When the Li–B complex (Li(Mg)–B(Mg)) in periclase (MgO) (charge -1, spin 1/2, about Cs symmetry, nucleus: Li with 6 O at 2.06 to 2.18 Å and 1 B at 2.50 Å, part of the defect, 2.5 Å from the atom with the most spin) is calculated with r²SCAN on HSE06 geometries, the isotropic ⁷Li hyperfine coupling a is 3.06 MHz, the axial ⁷Li hyperfine coupling b (A∥ = a + 2b) is 0.85 MHz, the quadrupole coupling eQVzz/h of ⁷Li is 0.02 MHz and the net spin on the atom (in its Voronoi cell) is 0.004 electrons. When the S–Li complex (S(N)–Li(Ga)) in hexagonal GaN (charge +1, spin 1, about Cs symmetry, nucleus: Li with 3 N at 1.88 to 2.13 Å, 1 S at 2.29 Å and 1 Ga at 2.69 Å, part of the defect, 2.12 Å from the atom with the most spin) is calculated with HSE06 (remark: rough, as it's sensitive to the k-mesh), the isotropic ⁷Li hyperfine coupling a is 9.96 MHz and the axial ⁷Li hyperfine coupling b (A∥ = a + 2b) is 2.08 MHz.